Calculations on MoIr3 (space group P63/mmc) with rev-vdW-DF2 yield a density of states within about 0.4 eV of the Fermi level of 0.638 states/eV per atom.
Calculations on the neutral niobium vacancy in NbAuAl (space group P6_3/mmc) (supercell of 36 atoms) with r2SCAN yield a density of states within about 0.4 eV of the Fermi level of 0.614 states/eV per atom.
With PBEsol, we obtain for the (100) surface of Pb2SnSSe2 (space group Imm2) (t_film = 4.2 Å) a surface energy of 0.25 J/m2.
Calculations on the (001) surface of Au2CuSn4 (space group C2/m) (t_film = 11.7 Å) with rev-vdW-DF2 yield a work function of 4.46 eV.
Calculations on an ultrathin sheet of PuOI (space group P4/nmm) (layer number N = 1) with LDA yield a largest spin moment on one atom of 4.646 μB.
With PBEsol, we obtain for Au2In2Bi (space group Cmc2_1) a density of states within about 0.2 eV of the Fermi level of 0.351 states/eV per atom, a shear modulus (Hill average) of 14.42 GPa, a Young's modulus (Hill average) of 40.44 GPa, a Poisson's ratio (Hill average) of 0.402, a longitudinal speed of sound in a polycrystal of 2.710 km/s and a transverse speed of sound in a polycrystal of 1.097 km/s.
Calculations on tungsten incorporated on the palladium sublattice in C11b Ti2Pd (1 of 9 replaced) with HSE06 (remark: doubtful: it includes the strain energy of another functional's geometry) yield a substitution energy of 1.87 eV.
With PBEsol, we obtain for antimony incorporated on the sulfur sublattice (site 1 of 2) in SrCa5S6 (space group C2/m) (1 of 18 replaced) a substitution energy of 4.32 eV.
Calculations on CrFe4Al6 (space group Immm) with mBEEF (remark: doubtful: it includes the strain energy of another functional's geometry) yield an energy of mixing from Fe5Al6 and Cr5Al6 in the Immm structure of 3.832 meV/atom.
Calculations on Sc4CoNi3 (space group P4/mmm) with PET-OMat-S (machine-learned potential) yield an elastic constant C44 of 48.70 GPa, a Poisson's ratio (Hill average) of 0.324, a longitudinal speed of sound in a polycrystal of 5.463 km/s, a transverse speed of sound in a polycrystal of 2.788 km/s and an elastic Debye temperature of 371.3 K.
Calculations on the (110) surface of CaTcF6 (space group Fm-3m) (8.8 Å film) with SevenNet-l3i5 (machine-learned potential) yield a surface energy of 0.58 J/m2.
Calculations on a (100)-oriented slab of CoGe2 (about 7 Å thick, with iridium in place of the outermost cobalt) with PBEsol yield a work function of 4.80 eV.
Calculations on SnGe2 (space group Imma) with LDA yield a density of states within about 0.2 eV of the Fermi level of 0.096 states/eV per atom.
With Stillinger-Weber (force field), we obtain for ordered Zn0.2Cd0.8S (space group I-4) a bulk modulus of 63 GPa.
With HSE06, we obtain for Rh2Pt (space group P-3m1) a calculated band gap of 0.00 eV.
With HSE06, we obtain for the (110) surface of Mg2Sc2MnS6 (space group C2/m) (t_film = 5.2 Å) a mean distance to the nearest neighbour of 2.431 Å, a distance between the film's outermost nuclei of 4.705 Å and a shortest distance between two atoms of 2.366 Å.